crystal  symmetry  case  theory  remark  result
clean InAs(110) surface  -  adsorbed product of the step N2H4 → NHNH2* + H* (N2H4 dissociates at a bond to H), coverage 0.64 per nm²  r2SCAN on r2SCAN+rVV10 geometries  the product may have lower forms  shift of the vacuum level by the adsorbate (relative to the adsorbate-free surface) -0.24 eV
an N vacancy near the interface of Si3N4 on GaN(1-100)  -  1.3 Å into the amorphous Si3N4 from interface 2, at a site bonded to 3 Si  HSE  one site in one model; the defect moves or rebonds away from this site; not converged with the cell's size; this method missed its lab check; includes rebonding  mass-weighted displacement ΔQ between the charge states (+3/+1) 12.4 amu^½ Å
2H-molybdenum diselenide  -  substitutional Fe impurity at the Mo site  r2SCAN+rVV10 with HSE06 band edges  unreliable, as a larger cell changes the relaxation energy greatly; this method missed its lab check on levels  relaxation energy (hole capture at charge -1) 0.10 eV; mean phonon energy (hole capture at charge -1) 16 meV
O/H:Ge(100)-(2×1) (one H on every dimer atom, 3.1 O nm⁻²)  -  reaction 1/2 O2(g) → O(surface), 1.28 nm² cell  RPBE//r2SCAN+rVV10  r2SCAN+rVV10 missed its lab check on metals; a rebuilt layer, which a real surface needn't reach  mean reaction energy (from zero up to this coverage) -2.36 eV; mean reaction energy (from 1.6 per nm² up to this coverage) -2.48 eV
an As dangling bond (backed by one As, one Ga and one In) near the interface of Al2O3 on As-terminated In0.5Ga0.5As(001)  -  1.4 Å into the In0.5Ga0.5As from interface 2, the lower As-terminated (001) face of In0.5Ga0.5As against Al2O3, total charge 0, reaction: among the atoms of As• + H2S, a step that forms As-S  RPBE  one path at one site in one model; not checked against measurements  energy of the final state relative to the neutral dangling bond alone and H2S in the gas 0.54 eV
uncovered (110) face of tungsten  -  surface W atom (bonded to 10 W, and to Zn of the adsorbate; level with the adsorbate-free surface's top heavy atom; one of 3 alike) beside intact adsorbed ZnEt2, coverage 0.88 per nm²  PBEsol ΔSCF on r2SCAN+rVV10 geometries  its lab check passed, but had no case like this; at best metastable, as a reacted form is lower  core-level W 4f7/2 binding energy (from the Fermi level, calibrated to one measured line) 31.18 eV; core-level W 4f7/2 binding-energy shift (relative to the substrate's own line) -0.21 eV
aqueous HF/H3PO4 etching of the Si–O bond of Si(OH)3-OB(OH)2 (borosilicate glass cluster model)  -  3 further explicit waters, etchant at 1 mol/L, its parts already together, associative path  ωB97M-V/SMD//B3LYP-D4  this method missed its lab check  electronic energy of the reactant complex relative to the separated reactants -42.7 kJ/mol; electronic energy of the first transition state relative to the separated reactants (Si-F forms and 2 H transfers) -2.0 kJ/mol; electronic energy of the first intermediate relative to the separated reactants (adduct) -53.1 kJ/mol; electronic energy of the second transition state relative to the separated reactants (H transfer) -38.3 kJ/mol; electronic energy of the second intermediate relative to the separated reactants (adduct) -48.0 kJ/mol; electronic energy of the third transition state relative to the separated reactants (H transfer) -44.3 kJ/mol
gallium(III) nitride (GaN)  -  Mg–Ca defect pair (Mg_{Ga}–Ca_{Ga}), charge 0, spin 1, about C1 symmetry, nucleus: Ca with 4 N at 2.19 to 2.27 Å, part of the defect, 2.23 Å from the atom with the most spin  HSE  -  quadrupole coupling eQVzz/h of ⁴³Ca -3.35 MHz; field-gradient asymmetry η 0.71; net spin on the atom (in its Voronoi cell) 0.089 electrons; net s spin on the atom (in its PAW sphere) 0.016 electrons; net p spin on the atom (in its PAW sphere) 0.020 electrons; net d spin on the atom (in its PAW sphere) 0.059 electrons
one Cd atom on free-standing monolayer InSe with one Se vacancy in the upper face  -  -  HSE06+rVV10 on r2SCAN+rVV10 geometries  not checked against measurements  barrier to pass through the sheet from where it lands (from above) 1.30 eV; barrier to pass through the sheet from where it lands (from below) 1.15 eV
β-gallium(III) oxide  C2/m, No. 12  Mg–Al defect pair (Mg_{Ga}–Al_{Ga}), charge +1, spin 1, on the Ga site with 6 O at a mean 2.00 Å and the Ga site with 6 O at a mean 2.00 Å, about C1 symmetry, nucleus: Ga with 4 O at 1.80 to 1.93 Å, 3.63 Å from the atom with the most spin  DD-PBE0 on HSE06 geometries  the isotropic part lacks core polarization  isotropic ⁶⁹Ga hyperfine coupling a -37.3 MHz; axial ⁶⁹Ga hyperfine coupling b (A∥ = a + 2b) 1.04 MHz
scandium-doped wurtzite Zn0.67Mg0.33O (8.33% of the cation sites) with 4.17% compensating cation vacancies  -  stress-free, one quasi-random Zn26Mg16Sc4O48 cell, single domain  HSE  not checked against measurements  elastic constant C11 192 GPa; elastic constant C12 109 GPa; elastic constant C13 95 GPa; elastic constant C33 131 GPa; elastic constant C44 47 GPa
monoclinic hafnia  -  Li–Ba defect pair (Li_{i}–Ba_{Hf}), in its lowest form at each charge  HSE  not checked against measurements  change in formation energy at a hydrostatic volume change of -1.5% (charge -1, Fermi level at the valence band top) 494 meV; change in formation energy at a hydrostatic volume change of +1.5% (charge -1, Fermi level at the valence band top) -495 meV; change in formation energy at -2% biaxial strain in the (001) plane (charge -1, Fermi level at the valence band top) 825 meV; change in formation energy at -1% strain under uniaxial stress along [100] (charge -1, Fermi level at the valence band top) 181 meV; change in formation energy at +1% strain under uniaxial stress along [100] (charge -1, Fermi level at the valence band top) -194 meV
Si(100)-(2×1), with one H on each dimer atom  -  band of the antisymmetric deformation of CH3 bonded to C (12 modes per cell) at the reacting site after the step Si-H* + Mo(NtBu)2(NMe2)2 → Si-Mo(NtBu)2(NMe2)* + HNMe2, 1.2 nm² cell  rev-vdW-DF2  not checked against measurements; the product may have lower forms  infrared intensity (per cell, field normal to the surface) 11 km/mol
hafnium disilicide (HfSi2)  Cmcm, No. 63  freestanding 2.43-nm-thick (010)-oriented thin film, 16 atomic layers, both faces Si-terminated and cut 2.10 Å above the next Hf layer  PBEsol on rescaled r2SCAN geometries  -  density of states at the Fermi level 0.291 states/(eV atom)
indium gallium oxide (amorphous, 3 In per 1 Ga)  -  In atom (bonded to 5 O; 3.37 Å from the defect) at interstitial H (charge +1; as a hydroxyl; nearest metals In at 2.6 Å, In at 2.6 Å, In at 2.6 Å, In at 2.8 Å and In at 3.2 Å)  HSE06 on r2SCAN geometries  such values missed their lab check, which had only other elements; a learned potential made the glass; includes a lasting rearrangement of the glass  quadrupole coupling C_Q of ¹¹⁵In 205 MHz
c-boron nitride  -  substitutional vanadium impurity at the B site, charge 0, spin 1, about Td symmetry, nucleus: N with 3 B at 1.52 Å and 1 V at 1.83 Å, 1.83 Å from the atom with the most spin, mean of 4 alike  HSE  -  net p spin on the atom (in its PAW sphere) -0.016 electrons
monoclinic HfO2(001) on amorphous SiO2  -  O atom (bonded to 2 Si at 1.62 to 1.65 Å with an angle of 119°; 5.2 Å from the defect's centre; 1.2 Å into the amorphous SiO2 from the interface) at an O vacancy (charge -2; 2.5 Å into the monoclinic HfO2 from the interface) in a stack  PBEsol ΔSCF on HSE06 geometries  atoms' shifts narrowly missed their lab check; one small model of the interface; includes this model's interface dipole  core-level O 1s binding-energy shift (relative to the mean line inside the monoclinic HfO2 without the defect) 0.82 eV; initial-state part of the O 1s shift (relative to the mean line inside the monoclinic HfO2 without the defect) -0.40 eV; final-state (screening) part of the O 1s shift (relative to the mean line inside the monoclinic HfO2 without the defect) 1.22 eV
4H-silicon carbide  P6_3mc, No. 186  substitutional vanadium impurity at the Si site complexed with a substitutional S impurity at the C site, in its lowest form at each charge  HSE  not checked against measurements  transition level above valence band (+2/+1) 1.00 eV; pressure coefficient of the transition level's height above the valence band (+2/+1) 11 meV/GPa; pressure coefficient of the transition level's depth below the conduction band (+2/+1) -8 meV/GPa
aqueous-phase Ge–O bond scission in the cluster model Ge(GeH3)2(OH)–OGeH3 of native GeOx, etchant HF  -  3 further explicit waters, etchant at 1 mol/L, associative path  ωB97M-V/SMD//B3LYP-D4  this method missed its lab check; the change with temperature is unreliable  Gibbs energy barrier at 80 °C (largest rise from the reactants or any minimum reached first) 60.2 kJ/mol; log10 of the Eyring rate per bond in s⁻¹ (80 °C, 1 mol/L of etchant) 4.0
bare amorphous Al2O3  -  ligand transfer O* + TiF4 → O-TiF3* + F*, which hands F to a top Al atom (originally bonded to 3 O), 1.11 nm² cell  RPBE//r2SCAN+rVV10  not checked against measurements; a higher saddle may lie on the way; includes a rearrangement of the surface; one patch of a glass that a learned potential made  reverse barrier 0.68 eV
antipolar Pbca phase of Hf0.5Zr0.5O2 with Ca substituted on 6.25% of the cation sites and 3.12% of the O sites vacant for charge compensation  -  clamped to the polar phase's (001) plane at +2% biaxial strain, in its own lowest orientation, one quasi-random Hf15Zr15Ca2O62 cell  HSE06 on r2SCAN+rVV10 geometries  not checked against measurements  energy relative to the polar Pca21 film -23.2 meV per formula unit
parallel bilayer of CdI2-type ZnBr2 on ZrSe2 in AbC CaB stacking  -  sites lettered from the bottom, anions in capitals, strained to a common lattice  LDA  not checked against measurements; rough, as the gap is nearly or fully closed  energy relative to AbC AbC stacking 62.78 meV per unit cell; interlayer spacing between the facing atomic planes 3.633 Å; electrostatic potential step (vacuum above minus below) 177.9 mV
atomic H on Co–Si-terminated CoSi(100) in the presence of 15.4 preadsorbed H per nm²  -  1.56 nm² cell  rev-vdW-DF2  this method missed its lab check on clean surfaces; the clean surface's cell may differ in width  change in adsorption energy from the clean surface (positive if weaker) 0.18 eV
a 6-atom In cluster on Ir(111)  -  lowest form found, unreacted with the surface  RPBE  the same calculation in r2SCAN+rVV10 missed its lab check; a larger cell may hold a lower, longer shape  binding energy per atom against isolated adatoms (positive if bound) -0.02 eV; energy to detach one atom as an isolated adatom -0.06 eV; binding energy per atom against free atoms (positive if bound) 2.79 eV; energy to split into adsorbed clusters of 4 and 2 atoms -0.08 eV; energy to split into adsorbed clusters of 3 and 3 atoms -0.12 eV